Ga₃AlAsSb₃ [#156], -1% uniaxial strain along [11-20] / r²SCAN (remark: without LO-TO splitting) / highest optical phonon frequency at Γ: 332 cm-1
SrNiF₆ [#166], at 12 GPa / HSE (remark: without LO-TO splitting) / highest optical phonon frequency at Γ: 699 cm-1